Simulation summary

PBEsol predicts that BiSbTe [P3m1] (+3% uniaxial strain along [1-100]) has a computed band gap of 0.00 eV. PBE predicts that Al3CuCo [I4mm, no. 107] ((001) plane strained biaxially by +2%) (remark: doubtful) has an energy relative to the unstrained cell of 4.156 meV/atom.